Calculated properties

Within DFT-r2SCAN, monoclinic HfSiS4 (space group C2/m, monoclinic) is found to have a modulus of elasticity in shear of 13 GPa and an elastic modulus (E) of 32 GPa. Within DFT-r2SCAN, monoclinic SrY2Al8C8 (space group P2/m, monoclinic) is found to have a modulus of elasticity in shear of 88 GPa and an elastic modulus (E) of 212 GPa. triclinic Sr15SnW8O40 (space group P1, triclinic) was studied in DFT-r2SCAN, where its modulus of elasticity in shear equals 46 GPa and its elastic modulus (E) equals 117 GPa. orthorhombic Zr3Pt2CuInSn2 (space group Imm2, orthorhombic) was studied in DFT-r2SCAN, where its modulus of elasticity in shear equals 67 GPa and its elastic modulus (E) equals 172 GPa.